formula, space group, functional, remark, result
Cd2HgZnS4, P-4m2, PBEsol, -, hole conductivity effective mass (directional harmonic mean) 0.223 mₑ; Voigt–Reuss–Hill shear modulus 19.80 GPa; aggregate Young's modulus Y (VRH) 53.91 GPa; c11 96.79 GPa; c12 38.87 GPa
KBaP, No. 216, SCAN, doubtful, hole conductivity effective mass (directional harmonic mean) 1.334 mₑ
Mg2Al2S2Se3, P-3m1, PBEsol+D3(BJ), -, hole conductivity effective mass (directional harmonic mean) 0.522 mₑ; Voigt–Reuss–Hill shear modulus 25.65 GPa; aggregate Young's modulus Y (VRH) 65.54 GPa; c11 104.7 GPa; c12 38.86 GPa
La₂Y₃LiS₈, No. 1, r²SCAN, doubtful, hole conductivity effective mass (directional harmonic mean) 0.673 mₑ
CsGeO6I, P312, WC, doubtful, hole conductivity effective mass (directional harmonic mean) 5.491 mₑ
LiZn2GaSe4, I-42m, r²SCAN, -, hole conductivity effective mass (directional harmonic mean) 0.421 mₑ
Cd3Zn5S5Se3, P3m1, PBEsol, -, hole conductivity effective mass (directional harmonic mean) 0.342 mₑ; Voigt–Reuss–Hill shear modulus 24.35 GPa; aggregate Young's modulus Y (VRH) 65.01 GPa; c11 98.42 GPa; c12 51.22 GPa
AlB3P3As, Pm, r²SCAN, -, hole conductivity effective mass (directional harmonic mean) 0.355 mₑ; Voigt–Reuss–Hill shear modulus 105.0 GPa; aggregate Young's modulus Y (VRH) 248.3 GPa; Poisson's ratio (Voigt–Reuss–Hill average) 0.182; empirically estimated Vickers hardness 15.86 GPa